First-principles data

* NaTaOCl4 (space group C2/m), sheet, 1 layer: optB88-vdW (remark: doubtful) hole eff. mass (directional harmonic avg.) 1.945 m0
* Cs4SnPb3Br12 (space group I4/m): mBEEF hole eff. mass (directional harmonic avg.) 0.215 m0
* Be2ZnCdSTe3 (space group C2): HLE16 hole eff. mass (directional harmonic avg.) 0.447 m0
* Zn3Si2GeP6 (space group C2): HSE hole eff. mass (directional harmonic avg.) 0.279 m0, arithmetic mean of the Voigt and Reuss shear moduli 56.02 GPa, modulus of elasticity (Hill average) 139.1 GPa, ZnGeP$_{2}$–ZnSiP$_{2}$ mixing energy (P$\bar{4}$m2 endmembers as reference) -0.578 meV/atom, Poisson's ratio (Hill) 0.241, longitudinal wave velocity of the polycrystalline aggregate 6.712 km s⁻¹
* Br$_{2}$CdI$_{2}$Pb (space group No. 12), 2D slab, 3 layers thick: PBEsol+D3(BJ) hole eff. mass (directional harmonic avg.) 0.712 m0
* ordered In$_{0.2}$Al$_{0.8}$P (space group No. 82): rMS-RPBEl hole eff. mass (directional harmonic avg.) 0.353 m0
* Ga$_{4}$In$_{2}$Se$_{3}$Te$_{3}$ (space group No. 8), 2D slab, 1-layer slab: rev-vdW-DF2 hole eff. mass (directional harmonic avg.) 0.501 m0
* S$_{5}$Se$_{3}$ (space group No. 1): TASK (remark: doubtful) hole eff. mass (directional harmonic avg.) 1.127 m0
* tetragonal BiClO (space group No. 129), 2D slab, 2 layers thick: r²SCAN+D3(BJ) hole eff. mass (directional harmonic avg.) 0.728 m0
* I$_{6}$SnSr$_{2}$ (space group No. 12), 2D slab, 1-layer slab: r²SCAN+D3(BJ) hole eff. mass (directional harmonic avg.) 1.273 m0
* Br$_{4}$Cl$_{2}$KMgSb (space group No. 5): OFR2 (remark: doubtful) hole eff. mass (directional harmonic avg.) 2.659 m0
* ordered Cs$_{0.5}$Rb$_{0.5}$ICl$_{6}$ (space group No. 166): AM05 hole eff. mass (directional harmonic avg.) 0.963 m0, arithmetic mean of the Voigt and Reuss shear moduli 2.45 GPa, modulus of elasticity (Hill average) 6.54 GPa, elastic stiffness constant C$_{11}$ 8.10 GPa, elastic stiffness constant C$_{12}$ 4.05 GPa, elastic stiffness constant C$_{13}$ 4.44 GPa